Computed values

When the Cu_3 cluster on the clean wurtzite ZnO(101̄0) surface (unreacted adsorbed state) is calculated with r2SCAN+rVV10 (remark: this method missed its lab check), the energy of the heaped or upright form less the flat-lying form is 0.70 eV.

We ran RPBE//rev-vdW-DF2 on an adlayer of atomic C on Rh(111) (1.01 nm² cell) and found that its mean formation energy per adsorbate (1.0 per nm², against CH4(g) and H2(g)) is 1.76 eV, its mean formation energy per adsorbate (4.0 per nm², against CH4(g) and H2(g)) is 1.87 eV, its mean formation energy per adsorbate (6.0 per nm², against CH4(g) and H2(g)) is 2.04 eV, its mean formation energy per adsorbate (7.9 per nm², against CH4(g) and H2(g)) is 2.21 eV, its mean formation energy per adsorbate (8.9 per nm², against CH4(g) and H2(g)) is 2.38 eV and its mean formation energy per adsorbate (9.9 per nm², against CH4(g) and H2(g)) is 2.54 eV.

We ran hybrid DFT (HSE06) on tetragonal (P42/nmc) Hf0.5Zr0.5O2 with Lu on 6.25% of the cation sites and compensating vacancies on 1.56% of the O sites (stress-free, one quasi-random Hf15Zr15Lu2O63 cell) (remark: not checked against measurements) and found that its shortest edge of the pseudocubic cell is 5.079 Å, its middle edge of the pseudocubic cell is 5.084 Å and its longest edge of the pseudocubic cell is 5.170 Å.

When the reaction NH2* + butanal → N=C4H8* + H2O on AlN(0001) with a mixed 3:1 NH₂:NH₃ termination, one group on every top Al atom (surface cell area 1.00 nm², p = 10 Pa) is calculated with transition-state theory on optB88-vdW//r2SCAN+rVV10 (remark: r2SCAN+rVV10 missed its lab check on sticking probabilities; a higher saddle may lie on the way; a lower path may exist; a lower, reacted state exists; other bonds change too; the polar slab has an unscreened field; with estimated vibrations), the Arrhenius activation energy of the reaction from the adsorbed state (250 °C) is 2.09 eV, the log10 of the rate constant of the reaction from the adsorbed state in s⁻¹ (250 °C) is -9.5, the log10 of the reverse rate constant in s⁻¹ (250 °C) is -3.8 and the log10 of the reaction probability per collision (250 °C) is -21.4.

We ran scalar-relativistic Hartree-Fock on the He–Kr pair (neutral atoms, isolated) (state: lowest found, energy reference: free atoms) (remark: the same calculation in r2SCAN missed its lab check on noble gases' repulsion below 80 eV) and found that its interaction energy (0.3 Å apart) is 629.4 eV, its interaction energy (0.35 Å apart) is 452.2 eV, its interaction energy (0.4 Å apart) is 337.4 eV, its interaction energy (0.45 Å apart) is 256.4 eV, its interaction energy (0.5 Å apart) is 196.3 eV and its interaction energy (0.6 Å apart) is 117.7 eV.

When cubic rocksalt (B1) AlN with 16.7% dysprosium substitution on the cation sublattice (unstressed, disorder represented by a single Al₄₀Dy₈N₄₈ quasirandom cell) is calculated with r2SCAN+rVV10, the volume per cation site is 19.03 Å³.

When interstitial H (charge 0; as H on metal; nearest metals Zn at 1.7 Å, In at 2.4 Å, Ga at 2.5 Å, Ga at 2.6 Å and In at 3.0 Å) in amorphous InGaZnO₄ generated with a cooling rate of 3 K/ps is calculated with DFT (r2SCAN) (remark: not checked against measurements; a learned potential made the glass; this form is never the stable one in HSE06), the standard deviation of the whole ESR pattern from In, Ga and H hyperfine splittings is 21.3 mT, the standard deviation of the whole ESR pattern from In, Ga and H hyperfine splittings (without the nucleus that adds most) is 12.4 mT and the participation ratio of the spin (as a share of a cell of about 170 atoms) is 0.033.

We ran DFT (r2SCAN) on wurtzite AlN doped with 4.17% La on the cation sites (unstressed, disorder represented by a single Al₄₆La₂N₄₈ quasirandom cell) (remark: the same calculation in r2SCAN+rVV10 missed its lab check) and found that its electromechanical coupling kt² is 6.4 %.